InLu2La (P4/mmm, no. 123) / PBEsol+SOC / computed Eg: 0.00 eV
Sc3Ir2In3 (P-62m) / r2SCAN meta-GGA / phonon contribution to the basal-plane electrical resistivity at 300 K: 30.46 micro-ohm cm / c-axis ρe-ph at 300 K: 17.42 micro-ohm cm / dimensionless electron–phonon coupling λel-ph: 0.467 / electron MFP at 300 K: 5.714 nm
Ta3W2 (I4/mmm) / LDA+SOC / average DOS within approximately ±0.2 eV of the Fermi level: 0.867 states/eV per atom
InNi3Mg2 (R-3m, no. 166) / r2SCAN meta-GGA / lattice parameter a: 5.046 Å / lattice parameter c: 12.27 Å / density ρ: 6.252 g/cm3 / mean NN distance: 2.635 Å
MoAgCu2 (Pmm2) / PET-OMAD-S (machine-learned potential) (remark: without LO-TO splitting) / maximum zone-center phonon frequency (no LO-TO splitting): 235 1/cm
HgCdSSe (P63mc) / r2SCAN meta-GGA / lowest zone-center optical phonon frequency (negative if imaginary): 19.32 1/cm
GaZn2SrSi (I4mm, no. 107) / DFT-LDA / computed Eg: 0.00 eV
Rb2Na2HfS4 (C222) / HSE06 hybrid DFT / volume per atom: 33.7 Å3/atom
Ga2InBAs2P2 (Cm, no. 8) / MS1 / volume per atom: 20.5 Å3/atom
ScLuN2 (P3m1, no. 156) / DFT (PBEsol) (remark: without LO-TO splitting) / maximum zone-center phonon frequency (no LO-TO splitting): 614 1/cm
WNb (Fd-3m, no. 227), -3% uniaxial strain along [001], other dimensions held / r2SCAN meta-GGA (remark: without LO-TO splitting) / maximum zone-center phonon frequency (no LO-TO splitting): 265 1/cm
TaVPd2Si4 (P4/mmm) / DFT (PBEsol) / average DOS within approximately ±0.2 eV of the Fermi level: 0.535 states/eV per atom / GH: 31.21 GPa / E_VRH: 88.78 GPa / elastic stiffness coefficient c11: 202.0 GPa / elastic stiffness coefficient c12: 189.8 GPa / elastic stiffness coefficient c13: 173.8 GPa
Cu2P (Fm-3m) / DFT (PBEsol) / bulk modulus: 139 GPa
ScYRb2S4 (P-3m1, no. 164) / HSE06 hybrid DFT / computed lowest direct bandgap: 3.689 eV
InAgLaMg (F-43m, no. 216) / BEEF-vdW / computed Eg: 0.00 eV
CaSn2Te3 (P-3m1) / GLLB-SC / direction-averaged hole mass mh (harmonic mean): 0.169 m0